DFT results

crystal & system & functional & remark & ΔE_TS (vs. separated reactants) [eV] & activation energy E_a referenced to the adsorbed state [eV] \\
\hline
amorphous HfO2 with 6.7 OH per nm² & reaction [C6H6N]* + HfI4 → I* + [C6H6N]HfI3 at a full inhibitor layer of aniline (bound by aniline + OH* → C6H6N* + H2O; 4.2 per nm²), 1.19 nm² cell & r²SCAN+rVV10 & not checked against measurements; from a constrained structure, not a true saddle; one patch of a glass that a learned potential made & 0.81 & 1.39 \\